Calculated properties

formula	system	functional	remark	quadrupole coupling C_Q of ¹⁷O [MHz]	field-gradient asymmetry η
amorphous In-Ga-Zn oxide (In:Ga:Zn = 4:1:1)	O atom (bonded to 2 In, 1 Ga and 1 Zn at 1.84 to 2.52 Å), defect-free, quenched sample 5	r²SCAN	such values missed their lab check; a learned potential made the glass	-3.20	0.71